First-principles data

According to DFT-r2SCAN, the v$_{\mathrm{Si}}$[0] defect (next to 8 Mo, 1 Ta and 1 V) in Mo$_{8}$Si$_{6}$TaV (C2) (32-atom cell, from the pure elements) has an E$_{f}$ of 3.25 eV.
At the DFT-PBEsol level, the Mg$_{\mathrm{Ti}}$[0] defect in Mg$_{2}$O$_{7}$SrTi$_{2}$ (Imm2) (24-atom cell, from the pure elements) shows an E$_{f}$ of 6.13 eV.
According to PET-OMat-S (machine-learned potential), a neutral W-on-Se antisite (next to 2 Mo and 1 W) in WMo3Se4Te4 (Pmm2) (24-atom cell, from the pure elements) (remark: doubtful: it includes the strain energy of another functional's geometry) has an E$_{f}$ of 5.09 eV.
At the optB86b-vdW level, the Pd$_{\mathrm{Mg}}$[0] defect in HfMgPd$_{2}$ (P6$_{3}$/mmc) (32-atom cell, from the pure elements) (remark: doubtful: it includes the strain energy of another functional's geometry) shows an E$_{f}$ of 0.14 eV.
According to DFT-r2SCAN, the Ga$_{\mathrm{Au}}$[0] defect in AuGa$_{2}$La (R-3m) (32-atom cell, from the pure elements) has an E$_{f}$ of 0.42 eV.
According to r²SCAN+SOC, the V$_{\mathrm{Sc}}$[0] defect in Al$_{3}$MoSc$_{4}$ (I4/mmm) (32-atom cell, from the pure elements) (remark: doubtful: it includes the strain energy of another functional's geometry) has an E$_{f}$ of 3.09 eV.
At the r²SCAN+rVV10 level, the V$_{\mathrm{Ta}}$[0] defect in CaO$_{6}$Ta$_{2}$ (C2/m) (36-atom cell, from the pure elements) shows an E$_{f}$ of 14.86 eV.
According to DFT-PBEsol, the V$_{\mathrm{Co}}$[0] defect in CoMg$_{4}$ (I4/m) (60-atom cell, Co-rich) (remark: doubtful: the cells may be in different spin or electronic states, so their differences needn't come from the stated change) has an E$_{f}$ of 0.27 eV.
According to DFT-r2SCAN, the V$_{\mathrm{Ge}}$[0] defect in GeHf (Fm-3m) (32-atom cell, Ge-rich) has an E$_{f}$ of 2.74 eV.
At the r²SCAN+rVV10 level, the V$_{\mathrm{Cl}}$[0] defect in Cl$_{6}$Cs$_{2}$Th (P-3m1) (27-atom cell, from the pure elements) (remark: doubtful: it includes the strain energy of another functional's geometry) shows an E$_{f}$ of 4.77 eV.
According to DFT-HSE06, the Sn$_{\mathrm{Sb}}$[0] defect (site 2 of 3) in Ba$_{2}$Sb$_{3}$Sn$_{2}$ (P-1) (28-atom cell, from the pure elements) (remark: doubtful: it includes the strain energy of another functional's geometry) has an E$_{f}$ of 0.26 eV.
According to rev-vdW-DF2, the V$_{\mathrm{Ba}}$[0] defect in BaIn$_{2}$Y (P4/mmm) (32-atom cell, from the pure elements) (remark: doubtful: it includes the strain energy of another functional's geometry) has an E$_{f}$ of 1.81 eV.